Simulation summary

Formula  System  Functional  Remark  E_vac − EF [eV]
carbon  sheet, bilayer, parallel stacking, C above a hollow site  DFT (LDA)  doubtful  4.7
NbS2  sheet, two layers, parallel, S over Nb  DFT-PBE  -  5.5
ScSbSe2Te  sheet, bilayer, one layer rotated by 180°, Te directly above Se  LDA+SOC  doubtful  4.2
HfSTe  sheet  MS2  -  4.8
VTe2  sheet, two layers, turned 180°, Te over V  DFT (LDA)  -  5.3
ordered Zr0.5Ti0.5Br  sheet, bilayer, one layer rotated by 180°, Br directly above Ti  DFT-r2SCAN  doubtful  4.2
HfSeTe  sheet, bilayer, 180° twist, Te on top of Te  PBE+D3(BJ)  -  4.8
tantalum(IV) sulfide  sheet, bilayer, 180° twist, S on top of S  DFT (LDA)  -  6.3
ScGaS3  sheet, bilayer, parallel stacking, S over Ga  PBE+D3(BJ)  doubtful: the k-mesh, or the interpolation on it, may be too coarse  3.6
VTeSe  sheet, two layers, turned 180°, Se over V  DFT-PBE  doubtful  4.7
NbSSe  sheet, bilayer, parallel stacking, Se above a hollow site  PBE+D3(BJ)  doubtful  5.9
cobalt iodide  sheet, two monolayers stacked with a 180° twist, iodine above deeper-lying iodine  DFT (LDA)  -  4.7